Simulation summary

ωB97M-V/SMD//B3LYP-D4 run on aqueous cleavage of the Ge-O bond of Ge(GeH3)(OH)2-OGeH3 (a cluster model of germanium's native oxide) by acid hydrolysis with H3O⁺, 3 added explicit waters, c(etchant) = 1 mol/L, along the associative path (remark: this method missed its lab check; probably too high, as the hydronium must stay beside the bond) finished: ΔGRC relative to isolated reactants (T = 25 °C) = 17.3 kJ mol⁻¹, Gibbs free energy difference ΔG at 25 °C of transition state 1 (Ge-O formation accompanied by H transfer) with respect to the sum of the isolated reactants = 37.6 kJ mol⁻¹, ΔG(separated reactants → intermediate adduct) at 25 °C = 36.1 kJ mol⁻¹, ΔG‡ of the second TS (Ge–O scission with H transfer, 25 °C) measured from the separated reactants = 41.6 kJ mol⁻¹, ΔG(separated reactants → product complex) at 25 °C = 34.8 kJ mol⁻¹
ωB97M-V/SMD//B3LYP-D4 run on the aqueous oxidation of the Si-Ge bond of SiH(GeH3)(OH)-GeH3 (a cluster model of SiGe) by H2O2 with F⁻, 3 further explicit waters, etchant at 1 mol/L, its parts already together, multistep oxidation (remark: this method missed its lab check) finished: ΔGRC relative to isolated reactants (T = 25 °C) = 9.6 kJ mol⁻¹, Gibbs free energy difference ΔG at 25 °C of transition state 1 (Si-O formation accompanied by H transfer) with respect to the sum of the isolated reactants = 58.3 kJ mol⁻¹, ΔG(separated reactants → intermediate adduct) at 25 °C = 47.0 kJ mol⁻¹, ΔG_rel(TS2) vs. separated reactants, Ge-O making, Si-Ge and O-O breaking, 2 H transfers, 25 °C = 67.5 kJ mol⁻¹, ΔG(separated reactants → product complex) at 25 °C = -447.1 kJ mol⁻¹
PBE0-D3(BJ)/SMD//B3LYP-D4 run on attack of aqueous F⁻, accompanied by NH4⁺, that breaks the Si–Si bond of the Si cluster model Si(SiH3)2F-SiH3, 3 additional explicit water molecules, 1 M preassociated etchant, associative pathway (remark: this method missed its lab check) finished: ΔGRC relative to isolated reactants (T = 25 °C) = 11.8 kJ mol⁻¹, Gibbs free energy of the first transition state (Si-F bond formation) relative to the separated reactants at 25 °C = 57.4 kJ mol⁻¹, free energy of intermediate 1 (adduct) at 25 °C with respect to the separated reactants = 11.3 kJ mol⁻¹, free energy of intermediate 2, with the bond cleaved and a new group on the centre, relative to the isolated reactants at 25 °C = 84.9 kJ mol⁻¹, third transition-state free energy at 25 °C for silicon–oxygen bond formation with hydrogen transfer, referenced to infinitely separated reactants = 88.4 kJ mol⁻¹, ΔG(separated reactants → product complex) at 25 °C = -56.5 kJ mol⁻¹
ωB97M-V/C-PCM//B3LYP-D4 run on aqueous cleavage of the Si-Sb bond of SiH2(OH)-SbH2 (a cluster model of antimony-doped silicon) by HF2⁻ with NH4⁺, 3 additional explicit water molecules, 1 M preassociated etchant, associative pathway (remark: this method missed its lab check) finished: ΔGRC relative to isolated reactants (T = 25 °C) = 24.7 kJ mol⁻¹, Gibbs free energy of the first transition state (Si-F bond formation) relative to the separated reactants at 25 °C = 49.8 kJ mol⁻¹, free energy of intermediate 1 (adduct) at 25 °C with respect to the separated reactants = 31.6 kJ mol⁻¹, ΔG(isolated reactants → transition state 2) for cleavage of the Si–Sb bond at 25 °C = 32.1 kJ mol⁻¹, free energy of intermediate 2, with the bond cleaved and a new group on the centre, relative to the isolated reactants at 25 °C = 22.8 kJ mol⁻¹, ΔG(separated reactants → product complex) at 25 °C = -73.0 kJ mol⁻¹
PBE0-D3(BJ)/SMD//B3LYP-D4 run on breaking of the Ti-O bond in a cluster model of TiO2, Ti(OH)2F-OTi(OH)3, on reaction with F⁻ in the aqueous phase, 3 additional explicit waters, etchant concentration 1 mol/L, via initial coordination of the entering group to the metal (remark: this method missed its lab check; includes the metal's uptake of water; the metal may hold too few waters; forms with a further bridge, which can be much lower, were left out) finished: ΔGRC relative to isolated reactants (T = 25 °C) = 1.1 kJ mol⁻¹, Gibbs free energy of the first transition state (Ti-F bond formation) relative to the separated reactants at 25 °C = 19.3 kJ mol⁻¹, relative free energy of the bond-intact second intermediate bearing a new non-aqua ligand on the metal (25 °C, sum of isolated reactants set to zero) = -2.8 kJ mol⁻¹
ωB97M-V/SMD//B3LYP-D4 run on OH⁻-induced Ge-H bond rupture in the Ge(SiH3)3-H cluster of SiGe, with N(CH3)4⁺, in water, adduct-free direct pathway, 1 M etchant as a preformed complex, 3 added explicit waters (remark: this method missed its lab check) finished: ΔGRC relative to isolated reactants (T = 25 °C) = 29.2 kJ mol⁻¹, G_rel of the intermediate after bond scission and attachment of a new group to the center (25 °C, reference: separated reactants) = 114.3 kJ mol⁻¹, ΔG(separated reactants → product complex) at 25 °C = 22.8 kJ mol⁻¹
ωB97M-V/C-PCM//B3LYP-D4 run on aqueous acid attack by H3O⁺ on cluster-modeled GaN (GaF2(H2O)-NHGa(OH)2(H2O)) with hydrolytic Ga-N bond rupture, hydrolytic pathway, 1 M etchant, 3 added explicit waters (remark: this method missed its lab check; includes the metal's uptake of water; the metal may hold too few waters; forms with a further bridge, which can be much lower, were left out) finished: ΔGRC relative to isolated reactants (T = 25 °C) = -36.7 kJ mol⁻¹, free energy of the activated complex relative to the isolated reactants, Ga-N rupture and H transfer, 25 °C = 48.8 kJ mol⁻¹, ΔG(separated reactants → product complex) at 25 °C = -60.5 kJ mol⁻¹
LC-ωPBE-D3(BJ)/SMD//B3LYP-D4 run on Si-H bond of SiF3-H broken by aqueous HF2⁻ in the presence of NH4⁺, 3 additional explicit water molecules, 1 M preassociated etchant, associative pathway (remark: this method missed its lab check) finished: ΔGRC relative to isolated reactants (T = 25 °C) = 32.3 kJ mol⁻¹, free energy of intermediate 1 (adduct) at 25 °C with respect to the separated reactants = 8.4 kJ mol⁻¹, Gibbs energy at 25 °C of the second transition state, where the silicon–fluorine bond forms, referenced to infinitely separated reactants = 19.6 kJ mol⁻¹, G_rel of intermediate 2 (adduct, 25 °C, reference: reactants at infinite separation) = -3.4 kJ mol⁻¹, G_rel of the 3rd intermediate (adduct, T = 25 °C, zero at isolated reactants) = -20.0 kJ mol⁻¹, Gibbs energy of the fourth transition state relative to the separated reactants, Si-F forms and H transfer, 25 °C = 8.3 kJ mol⁻¹
ωB97M-V/SMD//B3LYP-D4 run on OH⁻-induced splitting of the Ti–O bond in a water-solvated titanium silicate cluster (Ti(OSiH3)2(OH)-OSiH3), hydrolytic pathway, 1 M etchant, 3 added explicit waters (remark: this method missed its lab check; includes the metal's uptake of water; the metal may hold too few waters; forms with a further bridge, which can be much lower, were left out) finished: ΔGRC relative to isolated reactants (T = 25 °C) = -30.9 kJ mol⁻¹, ΔG(separated reactants → TS) at 25 °C for Ti–O rupture = -1.0 kJ mol⁻¹, ΔG(separated reactants → product complex) at 25 °C = -15.4 kJ mol⁻¹
r2SCAN-D4/SMD//B3LYP-D4 run on aqueous-phase reaction of HF with SiF3-SiH2OH (Si cluster model) that breaks the Si-Si bond, 3 added explicit waters, c(etchant) = 1 mol/L, along the associative path (remark: this method missed its lab check) finished: ΔGRC relative to isolated reactants (T = 25 °C) = 17.2 kJ mol⁻¹, Gibbs energy of the first transition state relative to the separated reactants (Si-F forms, Si-O forms and H transfer, 25 °C) = 46.8 kJ/mol, ΔG(separated reactants → intermediate adduct) at 25 °C = 28.1 kJ mol⁻¹, ΔG(25 °C) for separated reactants → TS2 (3 H transfers accompanying Si–Si cleavage) = 88.6 kJ mol⁻¹, ΔG(separated reactants → product complex) at 25 °C = -126.9 kJ mol⁻¹
PBE0-D3(BJ)/SMD//B3LYP-D4 run on the aqueous cleavage of the Si-O bond of Si(OH)3-OH by HF2⁻, 2 further explicit waters, etchant at 1 mol/L, associative path (remark: this method missed its lab check) finished: ΔGRC relative to isolated reactants (T = 25 °C) = -0.7 kJ mol⁻¹, Gibbs free energy of the first transition state (Si-F bond formation) relative to the separated reactants at 25 °C = 47.5 kJ mol⁻¹, ΔG(separated reactants → intermediate adduct) at 25 °C = 27.7 kJ mol⁻¹, ΔG‡ of the second TS (Si–O scission with H transfer, 25 °C) measured from the separated reactants = 46.3 kJ mol⁻¹, ΔG(separated reactants → product complex) at 25 °C = -8.9 kJ mol⁻¹
ωB97M-V/SMD//B3LYP-D4 run on cleavage of the Ti–O bond by aqueous OH⁻ in the Ti(OH)F2-OTi(OH)3 cluster model of TiO2, hydrolytic pathway, 1 M etchant, 3 added explicit waters (remark: this method missed its lab check; includes the metal's uptake of water; the metal may hold too few waters; forms with a further bridge, which can be much lower, were left out) finished: ΔGRC relative to isolated reactants (T = 25 °C) = -74.6 kJ mol⁻¹, ΔG(separated reactants → TS) at 25 °C for Ti–O rupture = -37.3 kJ mol⁻¹, ΔG(separated reactants → product complex) at 25 °C = -48.6 kJ mol⁻¹
LC-ωPBE-D3(BJ)/SMD//B3LYP-D4 run on H2O2-mediated Hf–O bond cleavage in Hf(OH)3–OY(OH)2(H2O) in water, a cluster model of doped or mixed HfO2, with the O–O bond of H2O2 retained, 3 additional explicit waters, etchant concentration 1 mol/L, via initial coordination of the entering group to the metal (remark: this method missed its lab check; includes the metal's uptake of water; the metal may hold too few waters; forms with a further bridge, which can be much lower, were left out) finished: ΔGRC relative to isolated reactants (T = 25 °C) = -104.6 kJ mol⁻¹, Gibbs free energy difference ΔG at 25 °C of transition state 1 (Hf-O formation accompanied by H transfer) with respect to the sum of the isolated reactants = -87.1 kJ mol⁻¹, G_rel of the 1st intermediate (intact bond, new metal-bound group other than H2O, T = 25 °C, referenced to separated reactants) = -124.3 kJ mol⁻¹, G_rel of the 2nd TS (2 H transfers, T = 25 °C, zero at isolated reactants) = -111.3 kJ mol⁻¹, relative free energy of the bond-intact second intermediate bearing a new non-aqua ligand on the metal (25 °C, sum of isolated reactants set to zero) = -131.5 kJ mol⁻¹, ΔG(separated reactants → Hf-O cleavage TS3) at 25 °C = -70.4 kJ mol⁻¹
LC-ωPBE-D3(BJ)/SMD//B3LYP-D4 run on reaction in which H2SO5 in water oxidizes the germanium–silicon bond of the SiGe model cluster GeH3-SiH3, concerted oxidation pathway, 3 extra explicit waters, 1 mol L⁻¹ pre-associated etchant (remark: this method missed its lab check) finished: ΔGRC relative to isolated reactants (T = 25 °C) = 28.4 kJ mol⁻¹, TS free energy vs. isolated reactants (Ge-O and Si-O made, Ge-Si and O-O broken, with 2 H transfers) at 25 °C = 145.5 kJ mol⁻¹, ΔG(separated reactants → product complex) at 25 °C = -425.4 kJ mol⁻¹
LC-ωPBE-D3(BJ)/SMD//B3LYP-D4 run on the aqueous cleavage of the Si-O bond of SiF3-OSi(OH)3 (a cluster model of SiO2) by HF, 6 further explicit waters, etchant at 1 mol/L, associative path (remark: this method missed its lab check) finished: ΔGRC relative to isolated reactants (T = 25 °C) = 17.3 kJ mol⁻¹, Gibbs free energy difference ΔG at 25 °C of transition state 1 (Si-F formation accompanied by H transfer) with respect to the sum of the isolated reactants = 29.7 kJ mol⁻¹, free energy of intermediate 1 (adduct) at 25 °C with respect to the separated reactants = -13.2 kJ mol⁻¹, Gibbs energy at 25 °C of the second transition state, where the silicon–oxygen bond forms, referenced to infinitely separated reactants = 11.2 kJ mol⁻¹, G_rel of intermediate 2 (adduct, 25 °C, reference: reactants at infinite separation) = -8.5 kJ mol⁻¹, ΔG(TS3, H transfer) vs. separated reactants at 25 °C = -8.3 kJ mol⁻¹
r2SCAN-D4/SMD//B3LYP-D4 run on breaking of the Ge–H bond in GeH3-H by aqueous NH2O⁻, 3 additional explicit water molecules, 1 M etchant, direct pathway without adduct formation (remark: this method missed its lab check) finished: ΔGRC relative to isolated reactants (T = 25 °C) = 22.9 kJ mol⁻¹, G_rel of the intermediate after bond scission and attachment of a new group to the center (25 °C, reference: separated reactants) = 113.1 kJ mol⁻¹, ΔG‡(TS2, H transfer) measured from the separated reactants at 25 °C = 109.8 kJ mol⁻¹, ΔG(separated reactants → product complex) at 25 °C = 15.5 kJ mol⁻¹
DLPNO-CCSD(T)/CBS//B3LYP-D4 plus ωB97M-V/SMD solvation run on Si-H bond cleavage in SiH(SiH3)F-H (Si cluster model) by aqueous HF, 3 added explicit waters, c(etchant) = 1 mol/L, along the associative path (remark: this method missed its lab check) finished: ΔGRC relative to isolated reactants (T = 25 °C) = 30.7 kJ mol⁻¹, ΔG(separated reactants → intermediate adduct) at 25 °C = 46.0 kJ mol⁻¹, Gibbs free energy of TS2 (Si–H bond cleavage with H transfer) relative to the separated reactants at 25 °C = 66.9 kJ mol⁻¹, ΔG(separated reactants → product complex) at 25 °C = -64.2 kJ mol⁻¹
r2SCAN-D4/SMD//B3LYP-D4 run on aqueous acid attack by H3O⁺ on cluster-modeled SiGe (GeH(SiH3)(OH)-SiH3) with hydrolytic Ge-Si bond rupture, 3 additional explicit water molecules, 1 M etchant, direct pathway without adduct formation (remark: this method missed its lab check; probably too high, as the hydronium must stay beside the bond) finished: ΔGRC relative to isolated reactants (T = 25 °C) = 20.2 kJ mol⁻¹, ΔG(separated reactants → product complex) at 25 °C = 10.2 kJ mol⁻¹
ωB97M-V/C-PCM//B3LYP-D4 run on aqueous acid attack by H3O⁺ on cluster-modeled GeO2 (Ge(OH)3-OGe(OH)3) with hydrolytic Ge-O bond rupture, 6 added explicit waters, c(etchant) = 1 mol/L, along the associative path (remark: this method missed its lab check; probably too high, as the hydronium must stay beside the bond) finished: ΔGRC relative to isolated reactants (T = 25 °C) = 32.4 kJ mol⁻¹, Gibbs free energy of the first transition state (Ge-O bond formation) relative to the separated reactants at 25 °C = 50.6 kJ mol⁻¹, free energy of intermediate 1 (adduct) at 25 °C with respect to the separated reactants = 45.9 kJ mol⁻¹, ΔG‡(TS2, H transfer) measured from the separated reactants at 25 °C = 54.2 kJ mol⁻¹, G_rel of intermediate 2 (adduct, 25 °C, reference: reactants at infinite separation) = 48.9 kJ mol⁻¹, ΔG(TS3, H transfer) vs. separated reactants at 25 °C = 53.7 kJ mol⁻¹
ωB97M-V/C-PCM//B3LYP-D4 run on cleavage of the Si–Ge bond by aqueous OH⁻ in the Si(GeH3)(OH)2-GeH3 cluster model of SiGe, with 1 more explicit water and 1 M etchant, adduct-forming associative path (remark: this method missed its lab check; with so few waters the separated reactants lie too high, so the etchant seems too reactive) finished: ΔGRC relative to isolated reactants (T = 25 °C) = -48.0 kJ mol⁻¹, first transition-state Gibbs energy referenced to infinitely separated reactants (silicon–oxygen bond formation and 2 hydrogen transfers, 25 °C) = 2.7 kJ mol⁻¹, free energy of intermediate 1 (adduct) at 25 °C with respect to the separated reactants = -53.0 kJ mol⁻¹, ΔG(isolated reactants → transition state 2) for cleavage of the Si–Ge bond at 25 °C = -51.7 kJ mol⁻¹, free energy of intermediate 2, with the bond cleaved and a new group on the centre, relative to the isolated reactants at 25 °C = -98.0 kJ mol⁻¹, ΔG(TS3, H transfer) vs. separated reactants at 25 °C = -77.7 kJ mol⁻¹
ωB97M-V/SMD//B3LYP-D4 run on cleavage of the In–O bond by aqueous HF2⁻ in the InCl2(H2O)-OIn(OH)2(H2O) cluster model of In2O3, 3 additional explicit waters, etchant concentration 1 mol/L, via initial coordination of the entering group to the metal (remark: this method missed its lab check; includes the metal's uptake of water; the metal may hold too few waters; forms with a further bridge, which can be much lower, were left out) finished: ΔGRC relative to isolated reactants (T = 25 °C) = -56.6 kJ mol⁻¹, Gibbs free energy of the first transition state (In-F bond formation) relative to the separated reactants at 25 °C = -42.2 kJ mol⁻¹, G_rel of the 1st intermediate (intact bond, new metal-bound group other than H2O, T = 25 °C, referenced to separated reactants) = -77.1 kJ mol⁻¹, Gibbs energy at 25 °C of the second transition state, where the indium–fluorine bond forms, referenced to infinitely separated reactants = -46.5 kJ mol⁻¹, relative free energy of the bond-intact second intermediate bearing a new non-aqua ligand on the metal (25 °C, sum of isolated reactants set to zero) = -87.1 kJ mol⁻¹, Gibbs free energy change at 25 °C from the separated reactants to the third transition state (2 H transfers) = -43.9 kJ mol⁻¹
LC-ωPBE-D3(BJ)/SMD//B3LYP-D4 run on Si(OH)3-Si(OH)3 silicon cluster model with its Si-Si bond oxidized by HO2⁻ in aqueous solution, with 3 extra water molecules treated explicitly, 1 mol L⁻¹ etchant, oxidation via a multistep mechanism (remark: this method missed its lab check) finished: ΔGRC relative to isolated reactants (T = 25 °C) = -9.2 kJ mol⁻¹, Gibbs free energy difference ΔG at 25 °C of transition state 1 (Si-O formation accompanied by H transfer) with respect to the sum of the isolated reactants = 12.2 kJ mol⁻¹, intermediate Gibbs free energy w.r.t. reactants at infinite separation (unbroken bond, 25 °C) = -0.3 kJ mol⁻¹, Gibbs free energy of TS2 (Si–O bond formation, Si–Si and O–O bond cleavage, 2 H transfers) relative to the separated reactants at 25 °C = 34.5 kJ mol⁻¹, ΔG(separated reactants → product complex) at 25 °C = -608.5 kJ mol⁻¹
PBE0-D3(BJ)/SMD//B3LYP-D4 run on OH⁻-mediated Si–N bond breaking with N(CH3)4⁺ participation in the SiCN model compound Si(CH3)3-NHSiH3 in water, 3 additional explicit water molecules, 1 M preassociated etchant, associative pathway (remark: this method missed its lab check) finished: ΔGRC relative to isolated reactants (T = 25 °C) = 22.7 kJ mol⁻¹, Gibbs free energy of the first transition state (Si-O bond formation) relative to the separated reactants at 25 °C = 82.5 kJ mol⁻¹, ΔG(separated reactants → intermediate adduct) at 25 °C = 79.8 kJ mol⁻¹, ΔG‡ of the second TS (Si–N scission with H transfer, 25 °C) measured from the separated reactants = 93.1 kJ mol⁻¹, ΔG(separated reactants → product complex) at 25 °C = -17.9 kJ mol⁻¹
PBE0-D3(BJ)/SMD//B3LYP-D4 run on Si–N bond cleavage in the silicon oxynitride cluster model Si(OSiH3)3-NHSiH3 by H3PO4 together with H3O⁺ in aqueous solution, 3 additional explicit water molecules, 1 M preassociated etchant, associative pathway (remark: this method missed its lab check) finished: ΔGRC relative to isolated reactants (T = 25 °C) = 28.4 kJ mol⁻¹, Gibbs free energy of the first transition state (Si-O bond formation) relative to the separated reactants at 25 °C = 43.7 kJ mol⁻¹, ΔG(separated reactants → intermediate adduct) at 25 °C = 11.6 kJ mol⁻¹, ΔG(isolated reactants → transition state 2) for cleavage of the Si–N bond at 25 °C = 24.7 kJ mol⁻¹, ΔG(separated reactants → product complex) at 25 °C = -38.6 kJ mol⁻¹
ωB97M-V/C-PCM//B3LYP-D4 run on aqueous Ti–N bond scission via acid hydrolysis with H3O⁺ in a TiF3-NHTi(OH)3 cluster representing the oxidized surface of titanium nitride, hydrolytic pathway, 1 M etchant, 3 added explicit waters (remark: this method missed its lab check; includes the metal's uptake of water; the metal may hold too few waters; forms with a further bridge, which can be much lower, were left out) finished: ΔGRC relative to isolated reactants (T = 25 °C) = -96.4 kJ mol⁻¹, free energy of the activated complex relative to the isolated reactants, Ti-N rupture and H transfer, 25 °C = -55.2 kJ mol⁻¹, ΔG(separated reactants → product complex) at 25 °C = -151.8 kJ mol⁻¹
PBE0-D3(BJ)/SMD//B3LYP-D4 run on cleavage of the Si-N bond of SiF3-N(SiH3)2, a silicon nitride model cluster, by H₂O with acetic acid assistance in water, 3 added explicit waters, c(etchant) = 1 mol/L, along the associative path (remark: this method missed its lab check) finished: ΔGRC relative to isolated reactants (T = 25 °C) = 31.8 kJ mol⁻¹, Gibbs free energy of the first transition state (Si-O bond formation) relative to the separated reactants at 25 °C = 41.6 kJ mol⁻¹, free energy of intermediate 1 (adduct) at 25 °C with respect to the separated reactants = 5.0 kJ mol⁻¹, G_rel of intermediate 2 (adduct, 25 °C, reference: reactants at infinite separation) = 6.0 kJ mol⁻¹, ΔG(TS3, H transfer) vs. separated reactants at 25 °C = 22.7 kJ mol⁻¹, G_rel of the 3rd intermediate (adduct, T = 25 °C, zero at isolated reactants) = 12.5 kJ mol⁻¹
r2SCAN-D4/SMD//B3LYP-D4 run on Si(CH2NH2)(OH)2-OSiH3 cluster (modelling a low-k film or a silane monolayer) undergoing Si-O bond cleavage by OH⁻ in water, 3 added explicit waters, c(etchant) = 1 mol/L, along the associative path (remark: this method missed its lab check) finished: ΔGRC relative to isolated reactants (T = 25 °C) = -25.5 kJ mol⁻¹, Gibbs free energy difference ΔG at 25 °C of transition state 1 (Si-O formation accompanied by H transfer) with respect to the sum of the isolated reactants = 35.5 kJ mol⁻¹, ΔG(separated reactants → intermediate adduct) at 25 °C = 5.3 kJ mol⁻¹, ΔG(isolated reactants → transition state 2) for cleavage of the Si–O bond at 25 °C = 22.0 kJ mol⁻¹, ΔG(separated reactants → product complex) at 25 °C = -25.2 kJ mol⁻¹
ωB97M-V/SMD//B3LYP-D4 run on Hf–O rupture in Hf(OH)3–OY(OH)2(H2O) by H3O⁺-accompanied HF in aqueous medium (cluster model, doped or mixed HfO2), explicit solvation by 3 extra waters, 1 molar etchant in preassociated form, bond from metal to entering group formed first (remark: this method missed its lab check; includes the metal's uptake of water; the metal may hold too few waters; forms with a further bridge, which can be much lower, were left out) finished: ΔGRC relative to isolated reactants (T = 25 °C) = -218.3 kJ mol⁻¹, Gibbs free energy of the first transition state (Hf-F bond formation) relative to the separated reactants at 25 °C = -181.0 kJ mol⁻¹, ΔG(separated reactants → product complex) at 25 °C = -218.3 kJ mol⁻¹
ωB97M-V/SMD//B3LYP-D4 run on the aqueous cleavage of the Hf-O bond of Hf(OH)3-OZr(OH)3 (a cluster model of doped or mixed HfO2) by HF with H3O⁺, 3 further explicit waters, etchant at 1 mol/L, its parts already together, a path on which the metal first binds the new group (remark: this method missed its lab check; includes the metal's uptake of water; the metal may hold too few waters; forms with a further bridge, which can be much lower, were left out) finished: ΔGRC relative to isolated reactants (T = 25 °C) = -159.0 kJ mol⁻¹, G_rel of the 2nd TS (2 H transfers, T = 25 °C, zero at isolated reactants) = -147.0 kJ mol⁻¹, ΔG(separated reactants → Hf-O cleavage TS3) at 25 °C = -141.1 kJ mol⁻¹
DLPNO-CCSD(T)/CBS//B3LYP-D4 plus ωB97M-V/SMD solvation run on the aqueous cleavage of the Si-Si bond of SiH3-SiH3 (a cluster model of silicon) by water, no further explicit waters, etchant at 1 mol/L, direct path with no adduct (remark: this method missed its lab check; a structure keeps a stray imaginary mode) finished: ΔGRC relative to isolated reactants (T = 25 °C) = 11.0 kJ mol⁻¹
PBE0-D3(BJ)/SMD//B3LYP-D4 run on F⁻ attack on the Si-Si bond of SiF3-SiF3 in aqueous solution (silicon cluster model), 3 added explicit waters, c(etchant) = 1 mol/L, along the associative path (remark: this method missed its lab check) finished: ΔGRC relative to isolated reactants (T = 25 °C) = 19.9 kJ mol⁻¹, free energy of intermediate 1 (adduct) at 25 °C with respect to the separated reactants = -46.1 kJ mol⁻¹, G_rel of TS2 (Si–F forming, 3 × H transfer, 25 °C, zero at isolated reactants) = -24.0 kJ mol⁻¹, G_rel of intermediate 2 (adduct, 25 °C, reference: reactants at infinite separation) = -66.1 kJ mol⁻¹, ΔG_rel(TS3) vs. separated reactants, Si-Si dissociation, 25 °C = -13.5 kJ mol⁻¹, ΔG(INT3) vs. separated reactants (bond broken, new group on the center, 25 °C) = -30.6 kJ mol⁻¹
ωB97M-V/C-PCM//B3LYP-D4 run on cleavage of the Ge–O bond by aqueous HF2⁻ in the Ge(OH)3-OGe(OH)3 cluster model of GeO2, 6 added explicit waters, c(etchant) = 1 mol/L, along the associative path (remark: this method missed its lab check) finished: ΔGRC relative to isolated reactants (T = 25 °C) = 17.8 kJ mol⁻¹, Gibbs free energy of the first transition state (Ge-F bond formation) relative to the separated reactants at 25 °C = 14.3 kJ mol⁻¹, free energy of intermediate 1 (adduct) at 25 °C with respect to the separated reactants = -2.0 kJ mol⁻¹, ΔG‡(TS2, H transfer) measured from the separated reactants at 25 °C = 9.2 kJ mol⁻¹, G_rel of intermediate 2 (adduct, 25 °C, reference: reactants at infinite separation) = 5.1 kJ mol⁻¹, ΔG(separated reactants → product complex) at 25 °C = -27.7 kJ mol⁻¹